{"compound": "bare monoclinic ZrO2(-111)", "system": "surface Zr atom (bonded to 6 O, and to N of the adsorbate; 1.1 Å below the adsorbate-free surface's top heavy atom) beside intact adsorbed NH3, coverage 0.75 per nm²", "method": "r²SCAN ΔSCF on r²SCAN+rVV10 geometries", "remark": "its lab check passed, but had no case like this; its calibration, in a metal, may not carry over; less sure for a transition metal in a compound", "Zr 3d5/2 BE (vs. E_vac of the adsorbate-free surface, one-point calibration to experiment) [eV]": 186.92}